Computed values

Formula	Space group	Case	Theory	out-of-plane displacement Δz from the bulk site (positive outward) [angstrom]	Displacement parallel to the surface from the ideal bulk site [angstrom]	Partial charge from Bader analysis [e]	Nearest Ni–Al separation [angstrom]
NiAl	Pm-3m	(111) surface, 16.5 Å slab, relaxed in the 1×1 cell, cut between atomic planes 0.83 Å apart, with Ni outermost on one side and Al on the other, on the side cut with Ni outermost, for the outermost Ni atom	r2SCAN	-0.25	0.00	-1.32	2.262